Simulation summary

gaseous YMe, name: methylyttrium by binary-encounter-Bethe (BEB) theory on G0W0 levels//ωB97X-D3(BJ) (remark: not checked against measurements) → peak total electron-impact ionization cross section 10.6 Å², electron energy at the peak of the ionization cross section 49 eV
gaseous RhCp(CO)(PH3), name: carbonyl(cyclopentadienyl)(phosphine)rhodium by binary-encounter-Bethe (BEB) theory on G0W0 levels//ωB97X-D3(BJ) (remark: not checked against measurements) → peak total electron-impact ionization cross section 27.5 Å², electron energy at the peak of the ionization cross section 72 eV
gaseous WOF4(AsH3), name: (arsine)tetrafluorooxotungsten by binary-encounter-Bethe (BEB) theory on G0W0 levels//ωB97X-D3(BJ) (remark: not checked against measurements) → peak total electron-impact ionization cross section 14.7 Å², electron energy at the peak of the ionization cross section 95 eV
gaseous InMe(iPr), name: isopropyl(methyl)indium by binary-encounter-Bethe (BEB) theory on G0W0 levels//ωB97X-D3(BJ) (remark: this method missed its lab check) → peak total electron-impact ionization cross section 17.6 Å²
gaseous SiMe2(SMe), name: (methanethiolato)dimethylsilicon by binary-encounter-Bethe (BEB) theory on Hartree-Fock orbitals with an ωB97M-V threshold (remark: this method missed its lab check) → peak total electron-impact ionization cross section 16.1 Å²
gaseous MgCl(OH), name: chloro(hydroxo)magnesium by binary-encounter-Bethe (BEB) theory on G0W0 levels//ωB97X-D3(BJ) (remark: this method missed its lab check) → peak total electron-impact ionization cross section 8.21 Å²
gaseous NBr3, name: nitrogen tribromide by binary-encounter-Bethe (BEB) theory on G0W0 levels//ωB97X-D3(BJ) (remark: this method missed its lab check) → peak total electron-impact ionization cross section 14.5 Å²
gaseous GeCl2(CO), name: carbonyldichlorogermanium by binary-encounter-Bethe (BEB) theory on G0W0 levels//ωB97X-D3(BJ) (remark: this method missed its lab check) → peak total electron-impact ionization cross section 13.4 Å²
gaseous SnCl3(NEtMe), name: trichloro(ethylmethylamido)tin by binary-encounter-Bethe (BEB) theory on G0W0 levels//ωB97X-D3(BJ) (remark: this method missed its lab check) → peak total electron-impact ionization cross section 24.5 Å²
gaseous SrCp2, name: bis(cyclopentadienyl)strontium by binary-encounter-Bethe (BEB) theory on Hartree-Fock orbitals with an ωB97M-V threshold (remark: this method missed its lab check) → peak total electron-impact ionization cross section 25.6 Å²
gaseous GaCl2(SMe), name: dichloro(methanethiolato)gallium by binary-encounter-Bethe (BEB) theory on Hartree-Fock orbitals with an ωB97M-V threshold (remark: this method missed its lab check) → peak total electron-impact ionization cross section 14.8 Å²
gaseous PH2(OSiMe3), name: (trimethylsiloxy)phosphine by binary-encounter-Bethe (BEB) theory on Hartree-Fock orbitals with an ωB97M-V threshold (remark: this method missed its lab check) → peak total electron-impact ionization cross section 16.7 Å²
gaseous GaFBr, name: bromofluorogallium by binary-encounter-Bethe (BEB) theory on Hartree-Fock orbitals with an ωB97M-V threshold (remark: this method missed its lab check) → peak total electron-impact ionization cross section 7.43 Å²
gaseous Mo(PhEt)(CO), name: carbonyl(ethylbenzene)molybdenum by binary-encounter-Bethe (BEB) theory on G0W0 levels//ωB97X-D3(BJ) (remark: not checked against measurements) → peak total electron-impact ionization cross section 31.9 Å², electron energy at the peak of the ionization cross section 70 eV
gaseous PH2(tBu), name: (tert-butyl)phosphine by binary-encounter-Bethe (BEB) theory on G0W0 levels//ωB97X-D3(BJ) (remark: this method missed its lab check) → peak total electron-impact ionization cross section 16.4 Å²
gaseous AsHCl2, name: dichloroarsine by binary-encounter-Bethe (BEB) theory on Hartree-Fock orbitals with an ωB97M-V threshold (remark: this method missed its lab check) → peak total electron-impact ionization cross section 10.1 Å²
gaseous HfMe3, name: trimethylhafnium by binary-encounter-Bethe (BEB) theory on G0W0 levels//ωB97X-D3(BJ) (remark: not checked against measurements) → peak total electron-impact ionization cross section 16.2 Å², electron energy at the peak of the ionization cross section 64 eV
gaseous SnCl3(StBu), name: (tert-butanethiolato)trichlorotin by binary-encounter-Bethe (BEB) theory on Hartree-Fock orbitals with an ωB97M-V threshold (remark: this method missed its lab check) → peak total electron-impact ionization cross section 25.3 Å²
gaseous BiOF, name: fluorooxobismuth by binary-encounter-Bethe (BEB) theory on Hartree-Fock orbitals with an ωB97M-V threshold (remark: this method missed its lab check) → peak total electron-impact ionization cross section 6.54 Å²
gaseous IrCl4, name: iridium tetrachloride by binary-encounter-Bethe (BEB) theory on G0W0 levels//ωB97X-D3(BJ) (remark: not checked against measurements) → peak total electron-impact ionization cross section 19.3 Å², electron energy at the peak of the ionization cross section 70 eV
gaseous SnMe3(SiH3), name: trimethyl(silyl)tin by binary-encounter-Bethe (BEB) theory on Hartree-Fock orbitals with an ωB97M-V threshold (remark: this method missed its lab check) → peak total electron-impact ionization cross section 17.4 Å²
gaseous CI4, name: tetraiodomethane by binary-encounter-Bethe (BEB) theory on G0W0 levels//ωB97X-D3(BJ) (remark: this method missed its lab check) → peak total electron-impact ionization cross section 24.3 Å²
gaseous Ti(OtBu)3, name: tris(tert-butoxo)titanium by binary-encounter-Bethe (BEB) theory on G0W0 levels//ωB97X-D3(BJ) (remark: not checked against measurements) → peak total electron-impact ionization cross section 44.8 Å², electron energy at the peak of the ionization cross section 76 eV
gaseous SiF3(NEtMe), name: (ethylmethylamino)trifluorosilane by binary-encounter-Bethe (BEB) theory on Hartree-Fock orbitals with an ωB97M-V threshold (remark: this method missed its lab check) → peak total electron-impact ionization cross section 14.1 Å²
gaseous GaH2(NH2), name: amidodihydridogallium by binary-encounter-Bethe (BEB) theory on Hartree-Fock orbitals with an ωB97M-V threshold (remark: this method missed its lab check) → peak total electron-impact ionization cross section 6.40 Å²
gaseous MoF3Cl3, name: trichlorotrifluoromolybdenum by binary-encounter-Bethe (BEB) theory on G0W0 levels//ωB97X-D3(BJ) (remark: not checked against measurements) → peak total electron-impact ionization cross section 17.3 Å², electron energy at the peak of the ionization cross section 86 eV
gaseous BaMe, name: methylbarium by binary-encounter-Bethe (BEB) theory on G0W0 levels//ωB97X-D3(BJ) (remark: this method missed its lab check; too low, as an outer core shell is left out) → peak total electron-impact ionization cross section 11.3 Å²
gaseous SnF(NH2), name: amidofluorotin by binary-encounter-Bethe (BEB) theory on Hartree-Fock orbitals with an ωB97M-V threshold (remark: this method missed its lab check) → peak total electron-impact ionization cross section 7.29 Å²
gaseous TiHF2, name: difluorohydridotitanium by binary-encounter-Bethe (BEB) theory on G0W0 levels//ωB97X-D3(BJ) (remark: not checked against measurements) → peak total electron-impact ionization cross section 6.37 Å², electron energy at the peak of the ionization cross section 100 eV
gaseous RhMeF, name: fluoro(methyl)rhodium by binary-encounter-Bethe (BEB) theory on G0W0 levels//ωB97X-D3(BJ) (remark: not checked against measurements) → peak total electron-impact ionization cross section 11.2 Å², electron energy at the peak of the ionization cross section 82 eV
gaseous Al(OH), name: hydroxoaluminium by binary-encounter-Bethe (BEB) theory on G0W0 levels//ωB97X-D3(BJ) (remark: this method missed its lab check) → peak total electron-impact ionization cross section 5.59 Å²
gaseous SnMeF2, name: difluoro(methyl)tin by binary-encounter-Bethe (BEB) theory on G0W0 levels//ωB97X-D3(BJ) (remark: this method missed its lab check) → peak total electron-impact ionization cross section 8.92 Å²